Simulation summary

ZrCp(NMe2)3 adsorbed on Si(111), with one Cl on each top Si atom, molecular adsorption, coverage 0.87 nm⁻²
functional: r2SCAN+rVV10
remark: the gap nearly closes, so it's sensitive to the cell and method
nearest nonbonded approach of adsorbate H to surface Cl: 2.82 angstrom
largest change in Zr-C bond length on adsorption: -0.071 angstrom
largest change in Zr-N bond length on adsorption: 0.014 angstrom
largest change in C-N bond length on adsorption: 0.010 angstrom